Relaxed structures from a DFT study of La on Hf's site next to interstitial Li in HfO2 (P21/c)

They can include metastable forms and reference structures, such as a clean host or a free molecule. Learned potentials proposed many of the starting structures, and made any amorphous part.

A periodic cell (Hf47LaLiO96, charge +2, net moment 2 μB), relaxed in HSE06:
145
Lattice="-4.2463 10.3485 -5.2284 4.2463 10.3485 5.2284 11.134 -5.1742 -5.2284" pbc="T T T"
Hf 7.725 7.55 -8.925
O 6.203 6.439 -7.953
O 6.671 3.925 -7.724
O 6.699 9.083 -7.722
O 8.545 6.909 -7.072
O 8.528 1.699 -7.042
O 3.379 6.907 -7.029
Hf -0.019 7.962 -6.759
Hf 5.094 7.98 -6.755
Hf 5.115 2.808 -6.744
Hf 7.339 0.209 -6.302
Hf 2.215 5.395 -6.307
Hf 7.323 5.392 -6.322
Hf 2.222 10.546 -6.323
Hf 7.225 10.57 -6.247
O 9.078 9.522 -6.086
O 9.051 -0.89 -6.023
O 3.942 4.332 -6.043
O 8.979 4.279 -6.034
O -1.223 9.464 -6.026
O 3.936 9.475 -6.011
O 10.92 1.262 -5.414
O 10.886 -3.845 -5.325
O 5.771 1.333 -5.334
O 0.634 6.5 -5.347
O 5.752 6.525 -5.337
O 10.892 6.549 -5.338
O 0.647 11.649 -5.346
O 5.725 11.698 -5.287
O 10.926 11.665 -5.285
O 6.243 3.852 -5.125
O 1.109 8.992 -5.124
O 6.239 9.031 -5.108
O 8.099 0.88 -4.429
O 2.939 6.035 -4.389
O 8.058 6.072 -4.441
O 2.943 11.165 -4.407
O 8.036 11.18 -4.369
O -2.139 11.293 -4.438
Hf 4.683 4.975 -4.151
Hf -0.441 10.126 -4.156
Hf 9.809 -0.197 -4.135
Hf 9.743 4.989 -4.148
Hf 4.663 10.124 -4.109
Hf 9.785 10.145 -4.119
Hf 9.773 15.318 -4.112
La 12.144 2.499 -3.752
Hf 6.907 2.377 -3.717
Hf 1.758 7.541 -3.689
Hf 6.887 7.565 -3.7
Hf 12.014 7.56 -3.693
Hf 1.821 12.668 -3.694
Hf 6.891 12.731 -3.681
Hf 12.039 12.711 -3.66
O 3.53 3.432 -3.453
O -1.658 13.941 -3.456
O 8.619 -1.701 -3.409
O 8.62 3.453 -3.425
O -1.64 8.648 -3.407
O 3.481 8.613 -3.375
O 8.625 8.628 -3.439
O 3.513 13.787 -3.431
O 8.625 13.791 -3.425
O 5.336 1.243 -2.744
O 0.224 6.406 -2.743
O 5.326 6.441 -2.718
O 10.44 6.475 -2.737
O 0.184 11.606 -2.727
O 5.324 11.597 -2.708
O 10.445 11.602 -2.709
O 5.316 16.783 -2.727
O 10.403 1.214 -2.631
O 5.786 -1.258 -2.504
O 0.692 3.894 -2.505
O 5.83 3.931 -2.537
O 10.853 4.018 -2.469
O 0.688 9.09 -2.536
O 5.803 9.091 -2.499
O 10.942 9.102 -2.512
O 0.699 14.206 -2.539
O 5.809 14.279 -2.499
Li -1.585 15.815 -2.256
O 2.54 1.723 -1.823
O 7.612 1.734 -1.795
O 7.651 6.908 -1.822
O 12.758 6.885 -1.813
O 2.534 12.048 -1.802
O 7.629 12.094 -1.785
O 2.492 17.231 -1.823
O 2.48 6.889 -1.676
O 12.849 1.687 -1.636
Hf 4.294 2.759 -1.578
Hf -0.923 2.794 -1.526
Hf 9.349 2.801 -1.527
Hf -0.905 7.98 -1.541
Hf 4.228 7.972 -1.518
Hf 9.377 7.98 -1.54
Hf -0.87 13.119 -1.496
Hf 4.254 13.162 -1.546
Hf 1.336 5.289 -1.117
Hf 6.518 5.39 -1.14
Hf 11.556 5.412 -1.066
Hf 1.299 10.561 -1.113
Hf 6.495 10.556 -1.104
Hf 1.365 15.709 -1.066
Hf 1.362 0.279 -1.046
O 3.145 4.288 -0.856
O 8.208 4.336 -0.82
O 13.297 4.311 -0.795
O 2.998 9.442 -0.76
O 8.2 9.49 -0.824
O 3.063 14.642 -0.811
O 4.894 6.483 -0.11
O 10.002 6.518 -0.107
O 4.911 11.704 -0.129
O 5.491 3.759 0.043
O 0.117 9.152 -0.023
O 0.236 3.815 0.096
O 10.495 3.845 0.127
O 5.368 9.022 0.103
O 10.496 9.02 0.111
O 0.233 14.201 0.103
O 5.376 14.191 0.111
O 0.248 19.387 0.169
O 7.171 6.014 0.803
O 12.315 6.055 0.822
O 2.036 11.163 0.825
O 7.189 11.193 0.806
O 2.097 16.395 0.798
Hf 4.05 4.876 0.959
O 2.101 5.616 1.022
Hf 3.847 10.288 0.981
Hf 8.928 4.964 1.088
Hf 8.92 10.127 1.079
Hf 3.807 15.305 1.081
Hf 6.024 7.528 1.525
Hf 11.141 7.561 1.537
Hf 6.063 12.734 1.519
O 7.72 8.616 1.797
O 2.627 13.785 1.801
O 3.111 8.627 1.923
O 4.402 6.317 2.542
O 4.478 11.585 2.51
O 4.982 9.014 2.804
Hf 3.4 7.995 3.901

A periodic cell (Hf47LaLiO96, charge +1, net moment 1 μB), relaxed in HSE06:
145
Lattice="-4.2463 10.3485 -5.2284 4.2463 10.3485 5.2284 11.134 -5.1742 -5.2284" pbc="T T T"
Hf 7.787 7.476 -8.951
O 6.203 6.467 -7.955
O 6.666 3.929 -7.7
O 6.708 9.19 -7.709
O 8.536 1.701 -7.053
O 8.525 6.887 -7.056
O 3.374 6.914 -7.01
Hf 5.077 7.958 -6.754
Hf 5.115 2.806 -6.744
Hf -0.009 7.975 -6.75
Hf 7.326 0.232 -6.311
Hf 2.212 5.381 -6.303
Hf 7.324 5.385 -6.312
Hf 2.22 10.567 -6.322
O 9.053 -0.882 -6.03
O 3.935 4.309 -6.031
O 9.018 4.286 -6.021
O -1.199 9.467 -6.032
O 3.953 9.501 -6.025
O 9.079 9.501 -6.019
Hf 7.262 10.409 -6.018
O 10.921 1.339 -5.403
O 10.883 6.495 -5.354
O 10.898 -3.835 -5.337
O 5.772 1.34 -5.326
O 0.657 6.502 -5.345
O 5.755 6.497 -5.342
O 0.646 11.676 -5.348
O 5.76 11.679 -5.3
O 11.021 11.53 -5.202
O 6.243 3.845 -5.101
O 1.128 9.013 -5.128
O 6.184 8.964 -5.053
O 8.096 0.9 -4.435
O 2.947 6.027 -4.409
O 8.075 6.064 -4.432
O -2.139 11.246 -4.449
O 2.928 11.196 -4.406
O 8.179 11.312 -4.436
Hf 9.745 -0.262 -4.188
Hf 9.78 4.991 -4.151
Hf -0.434 10.135 -4.164
Hf 4.664 4.949 -4.138
Hf 4.609 10.129 -4.091
Hf 9.877 10.117 -4.095
Hf 9.769 15.336 -4.128
Hf 11.967 2.458 -3.891
Hf 6.9 2.393 -3.688
Hf 1.764 7.538 -3.71
Hf 6.889 7.515 -3.662
Hf 12.047 7.528 -3.707
Hf 1.783 12.721 -3.696
Hf 12.047 12.719 -3.693
Hf 6.886 12.758 -3.665
O 8.614 -1.715 -3.4
O 3.493 3.433 -3.428
O 8.605 3.499 -3.389
O 3.49 8.602 -3.423
O -1.631 8.657 -3.417
O 8.587 8.663 -3.416
O 3.506 13.8 -3.42
O 8.61 13.822 -3.408
O -1.676 13.885 -3.395
Li 12.556 -0.241 -3.144
O 10.293 1.386 -2.877
O 5.342 1.255 -2.727
O 0.219 6.423 -2.741
O 5.326 6.418 -2.721
O 10.434 6.46 -2.738
O 0.193 11.606 -2.733
O 5.324 11.6 -2.715
O 10.452 11.612 -2.687
O 5.326 16.773 -2.718
O 5.811 -1.243 -2.496
O 0.688 3.905 -2.491
O 5.801 3.913 -2.502
O 10.945 3.942 -2.532
O 0.692 9.097 -2.529
O 5.795 9.091 -2.493
O 10.936 9.105 -2.5
O 0.689 14.207 -2.508
O 5.812 14.263 -2.498
O 12.27 1.442 -2.07
O 2.508 1.682 -1.825
O 7.654 1.73 -1.795
O 2.511 6.892 -1.802
O 7.646 6.886 -1.809
O 12.747 6.924 -1.809
O 2.521 12.072 -1.82
O 7.636 12.063 -1.813
O 2.529 17.241 -1.806
Hf 4.224 2.769 -1.551
Hf -0.907 7.996 -1.571
Hf -0.891 2.785 -1.541
Hf 9.358 2.849 -1.508
Hf 4.232 7.974 -1.524
Hf 9.354 7.992 -1.531
Hf -0.872 13.131 -1.523
Hf 4.25 13.134 -1.522
Hf 1.307 0.17 -1.102
Hf 1.356 5.375 -1.12
Hf 6.463 5.387 -1.096
Hf 11.55 5.439 -1.072
Hf 1.344 10.575 -1.115
Hf 6.458 10.553 -1.082
Hf 1.396 15.708 -1.08
O 3.073 9.51 -0.86
O 3.072 4.282 -0.82
O 8.183 4.323 -0.801
O 8.182 9.482 -0.801
O 3.081 14.629 -0.799
O 13.238 4.458 -0.744
O 4.889 6.493 -0.131
O 9.977 6.537 -0.101
O 4.888 11.668 -0.106
O 0.187 9.068 0.03
O 5.403 3.824 0.094
O 10.484 3.856 0.114
O 5.364 8.998 0.089
O 10.5 9.035 0.111
O 0.253 14.142 0.11
O 5.385 14.177 0.112
O 0.259 3.855 0.151
O 0.264 19.411 0.201
O 2.096 6.029 0.794
O 7.194 6.039 0.797
O 12.287 6.095 0.847
O 2.074 11.225 0.779
O 7.199 11.208 0.801
O 2.17 16.43 0.792
Hf 3.902 4.938 1.029
Hf 8.906 4.975 1.096
Hf 3.799 10.12 1.07
Hf 8.919 10.139 1.088
Hf 3.818 15.302 1.092
Hf 6.029 7.558 1.536
Hf 11.105 7.563 1.537
Hf 6.014 12.699 1.53
O 2.523 8.637 1.635
O 7.766 8.617 1.805
O 2.617 13.812 1.814
O 4.557 6.305 2.455
O 4.417 11.607 2.503
O 4.959 9.121 2.654
La 3.184 7.827 3.754

A periodic cell (Hf47LaLiO96), relaxed in HSE06:
145
Lattice="-4.2463 10.3485 -5.2284 4.2463 10.3485 5.2284 11.134 -5.1742 -5.2284" pbc="T T T"
Hf 7.778 7.486 -8.955
O 6.202 6.461 -7.954
O 6.668 3.925 -7.693
O 6.745 9.137 -7.729
O 8.537 6.856 -7.081
O 8.535 1.706 -7.042
O 3.383 6.922 -7.002
Hf 5.099 7.975 -6.753
Hf 5.115 2.804 -6.748
Hf -0.007 7.975 -6.745
Hf 7.323 0.226 -6.317
Hf 2.215 5.389 -6.307
Hf 7.331 5.387 -6.313
Hf 2.214 10.568 -6.315
Hf 7.221 10.543 -6.176
O 9.054 -0.858 -6.027
O 3.934 4.313 -6.035
O 9.026 4.283 -6.018
O 9.019 9.44 -5.997
O -1.192 9.47 -6.03
O 3.953 9.511 -6.033
O 10.899 -3.823 -5.335
O 5.751 1.341 -5.334
O 10.91 1.337 -5.35
O 0.657 6.504 -5.337
O 5.762 6.507 -5.348
O 10.88 6.493 -5.348
O 0.645 11.678 -5.344
O 5.734 11.704 -5.286
O 11.03 11.527 -5.201
O 6.238 3.849 -5.103
O 1.126 9.015 -5.116
O 6.208 9.004 -5.087
O -2.128 11.258 -4.459
O 8.139 11.314 -4.473
O 8.051 0.888 -4.437
O 2.946 6.028 -4.41
O 8.086 6.073 -4.443
O 2.935 11.196 -4.405
Hf 9.787 4.975 -4.15
Hf -0.44 10.135 -4.152
Hf 9.75 -0.201 -4.143
Hf 4.663 4.954 -4.14
Hf 4.636 10.129 -4.106
Hf 9.827 10.12 -4.132
Hf 9.774 15.336 -4.123
Hf 11.957 2.393 -3.774
Hf 6.886 2.389 -3.697
Hf 1.767 7.54 -3.701
Hf 6.894 7.54 -3.694
Hf 12.036 7.536 -3.702
Hf 1.782 12.711 -3.689
Hf 12.051 12.715 -3.682
Hf 6.889 12.752 -3.673
O 8.62 -1.7 -3.392
O 3.493 3.435 -3.435
O 8.59 3.497 -3.404
O 3.496 8.603 -3.434
O -1.624 8.656 -3.398
O 8.585 8.665 -3.396
O 3.5 13.804 -3.415
O 8.611 13.823 -3.408
O -1.654 13.871 -3.409
Li 12.622 -0.255 -3.147
O 5.323 1.255 -2.732
O 10.283 1.278 -2.749
O 0.216 6.423 -2.719
O 5.334 6.428 -2.74
O 10.439 6.44 -2.733
O 0.201 11.593 -2.728
O 5.324 11.599 -2.711
O 10.444 11.614 -2.696
O 5.333 16.775 -2.715
O 5.813 -1.24 -2.49
O 0.687 3.906 -2.491
O 5.793 3.921 -2.506
O 10.943 3.908 -2.511
O 0.696 9.087 -2.51
O 5.801 9.093 -2.506
O 10.923 9.103 -2.508
O 0.687 14.205 -2.502
O 5.81 14.265 -2.496
O 12.612 1.39 -2.06
O 2.513 1.69 -1.83
O 7.607 1.747 -1.792
O 2.519 6.888 -1.81
O 7.647 6.888 -1.824
O 12.738 6.935 -1.799
O 2.522 12.067 -1.815
O 7.638 12.058 -1.817
O 2.536 17.243 -1.805
Hf 4.231 2.774 -1.552
Hf -0.904 2.806 -1.526
Hf 9.348 2.807 -1.542
Hf -0.894 7.991 -1.54
Hf 4.236 7.973 -1.535
Hf 9.355 7.991 -1.531
Hf -0.895 13.142 -1.514
Hf 4.248 13.134 -1.523
Hf 1.319 0.19 -1.101
Hf 1.353 5.377 -1.106
Hf 6.481 5.388 -1.11
Hf 11.552 5.43 -1.062
Hf 1.338 10.567 -1.098
Hf 6.456 10.554 -1.084
Hf 1.396 15.705 -1.08
O 3.079 9.514 -0.864
O 3.077 4.281 -0.831
O 8.189 4.318 -0.806
O 8.175 9.475 -0.796
O 3.08 14.626 -0.79
O 13.246 4.468 -0.735
O 4.902 6.489 -0.148
O 9.982 6.536 -0.098
O 4.89 11.672 -0.107
O 5.41 3.821 0.093
O 0.255 3.867 0.148
O 10.489 3.855 0.114
O 0.198 9.041 0.07
O 5.366 8.994 0.075
O 10.496 9.034 0.111
O 0.242 14.146 0.106
O 5.384 14.18 0.113
O 0.297 19.439 0.229
O 2.107 6.016 0.763
O 7.21 6.044 0.784
O 2.077 11.239 0.781
O 7.194 11.206 0.8
O 2.179 16.437 0.794
O 12.289 6.097 0.856
Hf 3.916 4.94 1.021
Hf 8.915 4.966 1.087
Hf 3.792 10.117 1.068
Hf 8.918 10.14 1.086
Hf 3.819 15.303 1.099
Hf 6.047 7.558 1.52
Hf 11.119 7.572 1.545
Hf 6.009 12.701 1.53
O 2.513 8.655 1.637
O 7.78 8.613 1.805
O 2.608 13.822 1.819
O 4.596 6.303 2.432
O 4.411 11.616 2.506
O 5.009 9.148 2.63
La 3.268 7.871 3.746

A periodic cell (Hf47LaLiO96, charge +2, net moment 2 μB), relaxed in DD-r2SCAN (22% exact exchange):
145
Lattice="-4.2408 10.328 -5.2028 4.2408 10.328 5.2028 11.0645 -5.164 -5.2028" pbc="T T T"
Hf 7.663 7.541 -8.877
O 6.141 6.425 -7.908
O 6.618 3.92 -7.69
O 6.644 9.07 -7.685
O 8.446 1.717 -6.987
O 3.322 6.916 -6.974
O 8.465 6.911 -7.015
Hf 5.067 2.799 -6.709
Hf -0.042 7.944 -6.724
Hf 5.047 7.962 -6.72
Hf 7.279 0.205 -6.27
Hf 2.181 5.382 -6.276
Hf 7.261 5.379 -6.289
Hf 2.187 10.522 -6.291
Hf 7.166 10.546 -6.214
O 9.017 9.514 -6.059
O 9.001 -0.866 -6.013
O 3.917 4.347 -6.032
O 8.925 4.292 -6.022
O -1.223 9.467 -6.014
O 3.911 9.479 -5.999
O 10.84 1.258 -5.383
O 10.807 -3.834 -5.292
O 5.717 1.332 -5.301
O 0.606 6.49 -5.314
O 5.697 6.515 -5.304
O 10.815 6.537 -5.304
O 0.619 11.631 -5.314
O 10.848 11.645 -5.25
O 5.672 11.676 -5.255
O 6.198 3.841 -5.103
O 1.092 8.974 -5.103
O 6.192 9.009 -5.084
O 8.027 0.856 -4.386
O 7.981 6.036 -4.394
O 2.894 11.119 -4.363
O -2.157 11.254 -4.399
O 2.893 6.002 -4.346
O 7.965 11.137 -4.326
Hf 9.747 -0.193 -4.113
Hf 4.645 4.969 -4.128
Hf 9.68 4.984 -4.125
Hf -0.453 10.111 -4.134
Hf 4.625 10.107 -4.085
Hf 9.721 10.125 -4.094
Hf 9.714 15.292 -4.092
Hf 6.857 2.376 -3.698
La 12.074 2.502 -3.739
Hf 1.734 7.531 -3.671
Hf 11.94 7.545 -3.674
Hf 6.837 7.554 -3.679
Hf 1.799 12.645 -3.675
Hf 6.843 12.71 -3.663
Hf 11.964 12.689 -3.64
O 3.513 3.406 -3.453
O 8.578 -1.721 -3.411
O 8.58 3.423 -3.426
O -1.631 8.611 -3.408
O 3.464 8.575 -3.372
O 8.583 8.589 -3.435
O 3.5 13.735 -3.433
O 8.588 13.74 -3.43
O -1.65 13.899 -3.442
O 5.292 1.239 -2.724
O 0.206 6.394 -2.724
O 5.281 6.426 -2.697
O 10.371 6.46 -2.716
O 0.166 11.583 -2.708
O 5.281 11.572 -2.688
O 10.376 11.576 -2.688
O 5.272 16.747 -2.707
O 10.336 1.211 -2.614
O 5.752 -1.254 -2.495
O 0.683 3.891 -2.5
O 5.795 3.927 -2.526
O 10.792 4.014 -2.459
O 0.68 9.077 -2.526
O 5.768 9.076 -2.489
O 10.884 9.085 -2.503
O 0.698 14.18 -2.527
O 5.777 14.254 -2.491
Li -1.592 15.794 -2.243
O 2.505 1.742 -1.795
O 7.551 1.752 -1.764
O 7.586 6.92 -1.786
O 12.671 6.895 -1.782
O 2.499 12.047 -1.769
O 7.565 12.096 -1.754
O 2.452 17.222 -1.792
O 12.772 1.694 -1.612
Hf 4.265 2.752 -1.567
O 2.444 6.897 -1.641
Hf -0.924 2.786 -1.517
Hf 9.296 2.793 -1.517
Hf -0.909 7.961 -1.532
Hf 4.201 7.954 -1.506
Hf 9.324 7.961 -1.528
Hf -0.875 13.094 -1.489
Hf 4.229 13.133 -1.536
Hf 1.32 5.278 -1.115
Hf 6.477 5.378 -1.133
Hf 11.492 5.398 -1.06
Hf 1.286 10.538 -1.105
Hf 6.455 10.533 -1.098
Hf 1.352 15.675 -1.058
Hf 1.346 0.276 -1.04
O 3.133 4.299 -0.861
O 8.177 4.35 -0.833
O 13.243 4.322 -0.816
O 2.993 9.446 -0.769
O 8.172 9.497 -0.839
O 3.062 14.638 -0.827
O 4.86 6.475 -0.101
O 9.943 6.506 -0.099
O 4.877 11.684 -0.121
O 5.465 3.75 0.041
O 0.112 9.132 -0.028
O 0.24 3.807 0.092
O 10.446 3.835 0.122
O 5.348 9.004 0.098
O 10.448 8.999 0.107
O 0.233 14.171 0.099
O 5.355 14.161 0.106
O 0.254 19.348 0.162
O 7.115 5.976 0.824
O 12.239 6.019 0.839
O 7.137 11.15 0.823
O 2.071 16.34 0.817
O 2.007 11.105 0.854
Hf 4.035 4.863 0.962
O 2.078 5.588 1.038
Hf 3.832 10.269 0.987
Hf 8.884 4.958 1.085
Hf 8.877 10.111 1.076
Hf 3.79 15.277 1.077
Hf 5.991 7.518 1.518
Hf 11.086 7.549 1.53
Hf 6.033 12.713 1.511
O 7.699 8.577 1.769
O 2.632 13.732 1.771
O 3.128 8.569 1.885
O 4.377 6.3 2.54
O 4.453 11.566 2.506
O 4.96 9.01 2.776
Hf 3.397 7.975 3.882

A periodic cell (Hf47LaLiO96, charge +1, net moment 1 μB), relaxed in DD-r2SCAN (22% exact exchange):
145
Lattice="-4.2408 10.328 -5.2028 4.2408 10.328 5.2028 11.0645 -5.164 -5.2028" pbc="T T T"
Hf 7.724 7.469 -8.909
O 6.146 6.455 -7.911
O 6.619 3.924 -7.668
O 6.665 9.183 -7.682
O 8.461 1.721 -6.998
O 3.322 6.927 -6.952
O 8.447 6.902 -7
Hf 5.075 2.797 -6.713
Hf 5.035 7.941 -6.721
Hf -0.026 7.957 -6.718
Hf 7.272 0.228 -6.281
Hf 2.183 5.368 -6.274
Hf 7.271 5.373 -6.281
Hf 2.191 10.543 -6.293
O 9.007 -0.86 -6.025
O 3.918 4.327 -6.027
O 8.975 4.3 -6.013
O -1.194 9.471 -6.022
O 3.934 9.508 -6.017
O 9.039 9.523 -6.03
Hf 7.207 10.391 -5.984
O 10.848 1.331 -5.372
O 10.824 -3.825 -5.305
O 5.724 1.339 -5.296
O 0.634 6.492 -5.315
O 5.706 6.485 -5.311
O 10.811 6.486 -5.324
O 0.624 11.656 -5.318
O 5.708 11.659 -5.27
O 10.954 11.51 -5.171
O 6.206 3.835 -5.083
O 1.116 8.993 -5.11
O 6.141 8.94 -5.034
O 8.032 0.873 -4.394
O 2.903 5.988 -4.366
O 8.008 6.027 -4.39
O 2.882 11.144 -4.36
O -2.154 11.205 -4.407
O 8.114 11.269 -4.393
Hf 9.695 -0.266 -4.177
Hf 4.633 4.941 -4.119
Hf 9.726 4.982 -4.132
Hf -0.44 10.12 -4.144
Hf 4.575 10.111 -4.069
Hf 9.823 10.1 -4.077
Hf 9.715 15.312 -4.108
Hf 11.901 2.445 -3.875
Hf 6.858 2.391 -3.671
Hf 1.745 7.527 -3.693
Hf 11.978 7.517 -3.69
Hf 1.766 12.699 -3.681
Hf 11.979 12.698 -3.676
Hf 6.843 7.502 -3.647
Hf 6.84 12.738 -3.646
O 8.583 -1.739 -3.406
O 3.487 3.4 -3.436
O 8.569 3.472 -3.39
O -1.613 8.618 -3.419
O 3.484 8.557 -3.43
O 8.552 8.624 -3.428
O 3.501 13.745 -3.43
O -1.659 13.838 -3.4
O 8.58 13.766 -3.422
Li 12.54 -0.243 -3.058
O 10.191 1.388 -2.874
O 5.305 1.249 -2.711
O 0.206 6.408 -2.722
O 5.287 6.403 -2.704
O 10.37 6.444 -2.72
O 0.179 11.582 -2.716
O 5.286 11.573 -2.697
O 10.389 11.586 -2.671
O 5.288 16.74 -2.7
O 5.783 -1.238 -2.491
O 0.687 3.899 -2.49
O 5.774 3.909 -2.497
O 10.895 3.935 -2.524
O 0.692 9.082 -2.523
O 5.768 9.075 -2.486
O 10.883 9.089 -2.496
O 0.689 14.182 -2.504
O 5.784 14.24 -2.492
O 12.167 1.461 -2.048
O 2.477 1.701 -1.798
O 7.592 1.755 -1.76
O 2.476 6.905 -1.77
O 7.588 6.899 -1.781
O 12.66 6.94 -1.78
O 2.487 12.075 -1.79
O 7.578 12.065 -1.783
O 2.496 17.231 -1.778
Hf -0.901 7.975 -1.564
Hf -0.887 2.774 -1.536
Hf 4.203 2.759 -1.547
Hf 9.309 2.847 -1.495
Hf 4.209 7.955 -1.516
Hf 9.308 7.973 -1.525
Hf -0.867 13.103 -1.518
Hf 4.227 13.105 -1.515
Hf 1.295 0.163 -1.097
Hf 1.348 5.358 -1.116
Hf 6.429 5.375 -1.093
Hf 11.491 5.426 -1.07
Hf 6.423 10.529 -1.077
Hf 1.336 10.551 -1.11
Hf 1.386 15.675 -1.078
O 3.077 9.519 -0.882
O 3.076 4.296 -0.842
O 8.162 4.345 -0.818
O 13.201 4.491 -0.772
O 8.159 9.487 -0.821
O 3.086 14.627 -0.82
O 4.863 6.484 -0.127
O 9.923 6.528 -0.096
O 4.858 11.648 -0.101
O 0.194 9.044 0.025
O 0.263 3.835 0.129
O 5.387 3.813 0.085
O 10.444 3.847 0.108
O 5.346 8.98 0.084
O 10.458 9.014 0.104
O 0.259 14.114 0.101
O 5.37 14.145 0.103
O 0.273 19.372 0.197
O 2.078 5.99 0.808
O 7.146 6.004 0.814
O 2.05 11.175 0.797
O 7.152 11.161 0.815
O 2.151 16.375 0.809
O 12.209 6.051 0.869
Hf 3.894 4.93 1.019
Hf 8.868 4.972 1.092
Hf 3.786 10.101 1.066
Hf 8.881 10.121 1.081
Hf 3.809 15.275 1.084
Hf 6.001 7.548 1.53
Hf 11.057 7.552 1.528
Hf 5.991 12.676 1.52
O 2.536 8.588 1.594
O 7.75 8.578 1.775
O 2.629 13.759 1.779
O 4.537 6.289 2.447
O 4.398 11.58 2.495
O 4.946 9.103 2.638
La 3.157 7.801 3.745

A periodic cell (Hf47LaLiO96), relaxed in DD-r2SCAN (22% exact exchange):
145
Lattice="-4.2408 10.328 -5.2028 4.2408 10.328 5.2028 11.0645 -5.164 -5.2028" pbc="T T T"
Hf 7.715 7.483 -8.914
O 6.145 6.447 -7.911
O 6.621 3.92 -7.662
O 6.704 9.124 -7.701
O 8.456 1.726 -6.987
O 8.46 6.868 -7.025
O 3.328 6.936 -6.944
Hf 5.074 2.794 -6.718
Hf -0.024 7.956 -6.714
Hf 5.056 7.954 -6.721
Hf 7.27 0.219 -6.288
Hf 2.185 5.374 -6.277
Hf 7.279 5.373 -6.284
Hf 2.186 10.542 -6.286
Hf 7.137 10.529 -6.147
O 9.008 -0.834 -6.02
O 3.918 4.331 -6.034
O 8.983 4.297 -6.01
O -1.185 9.475 -6.022
O 3.938 9.519 -6.026
O 8.972 9.465 -6.021
O 10.826 -3.815 -5.302
O 5.704 1.339 -5.306
O 10.836 1.331 -5.315
O 0.632 6.493 -5.306
O 5.713 6.494 -5.318
O 10.807 6.482 -5.317
O 0.622 11.656 -5.315
O 10.958 11.506 -5.173
O 5.671 11.689 -5.248
O 6.201 3.836 -5.087
O 1.115 8.992 -5.098
O 6.166 8.981 -5.067
O 7.986 0.857 -4.394
O 2.901 5.988 -4.366
O 8.017 6.033 -4.4
O 2.887 11.14 -4.358
O -2.141 11.218 -4.418
O 8.057 11.259 -4.429
Hf 9.702 -0.202 -4.125
Hf 4.633 4.946 -4.123
Hf 9.733 4.964 -4.131
Hf -0.447 10.118 -4.132
Hf 4.598 10.108 -4.079
Hf 9.763 10.105 -4.12
Hf 9.719 15.313 -4.103
Hf 11.893 2.381 -3.758
Hf 6.844 2.384 -3.683
Hf 1.746 7.526 -3.683
Hf 6.847 7.526 -3.678
Hf 11.965 7.526 -3.685
Hf 1.765 12.688 -3.674
Hf 6.842 12.731 -3.653
Hf 11.982 12.693 -3.664
O 8.589 -1.725 -3.398
O 3.487 3.401 -3.445
O 8.557 3.463 -3.41
O -1.607 8.616 -3.401
O 3.488 8.555 -3.44
O 8.553 8.619 -3.413
O 3.496 13.748 -3.425
O -1.631 13.816 -3.417
O 8.583 13.764 -3.425
Li 12.651 -0.256 -3.001
O 5.286 1.247 -2.716
O 10.209 1.262 -2.72
O 0.201 6.406 -2.698
O 5.293 6.412 -2.723
O 10.373 6.423 -2.716
O 0.187 11.568 -2.71
O 5.285 11.571 -2.69
O 10.378 11.586 -2.683
O 5.294 16.739 -2.698
O 5.784 -1.236 -2.485
O 0.686 3.9 -2.488
O 5.768 3.916 -2.504
O 10.891 3.901 -2.506
O 0.694 9.071 -2.503
O 5.773 9.076 -2.499
O 10.868 9.088 -2.507
O 0.69 14.178 -2.5
O 5.781 14.241 -2.49
O 12.514 1.433 -2.017
O 2.483 1.711 -1.803
O 7.545 1.77 -1.76
O 2.483 6.899 -1.773
O 7.588 6.901 -1.796
O 12.647 6.952 -1.769
O 2.488 12.069 -1.785
O 7.578 12.061 -1.787
O 2.5 17.233 -1.777
Hf -0.902 2.795 -1.52
Hf 4.213 2.762 -1.55
Hf 9.296 2.801 -1.534
Hf -0.889 7.97 -1.533
Hf 4.212 7.953 -1.527
Hf 9.309 7.971 -1.528
Hf -0.888 13.111 -1.511
Hf 4.225 13.105 -1.516
Hf 1.311 0.189 -1.095
Hf 1.344 5.356 -1.096
Hf 6.448 5.375 -1.11
Hf 11.49 5.415 -1.06
Hf 1.329 10.541 -1.093
Hf 6.421 10.529 -1.08
Hf 1.384 15.67 -1.078
O 3.082 4.297 -0.855
O 3.085 9.524 -0.888
O 8.169 4.34 -0.828
O 13.209 4.505 -0.763
O 8.153 9.481 -0.82
O 3.083 14.624 -0.811
O 4.876 6.479 -0.145
O 9.929 6.526 -0.094
O 4.86 11.651 -0.101
O 0.254 3.845 0.125
O 5.397 3.808 0.08
O 10.449 3.845 0.106
O 0.207 9.017 0.064
O 5.349 8.973 0.069
O 10.453 9.011 0.103
O 0.243 14.117 0.095
O 5.368 14.149 0.105
O 0.31 19.401 0.224
O 2.083 5.964 0.793
O 7.162 6.006 0.8
O 2.053 11.191 0.799
O 7.147 11.158 0.814
O 2.157 16.38 0.81
O 12.209 6.051 0.879
Hf 3.911 4.928 1.007
Hf 8.879 4.961 1.081
Hf 3.781 10.101 1.06
Hf 8.881 10.121 1.078
Hf 3.808 15.275 1.093
Hf 6.021 7.545 1.511
Hf 11.07 7.56 1.535
Hf 5.985 12.678 1.521
O 2.531 8.604 1.591
O 7.765 8.57 1.772
O 2.618 13.77 1.786
O 4.574 6.284 2.421
O 4.392 11.59 2.499
O 5.003 9.135 2.611
La 3.263 7.859 3.733
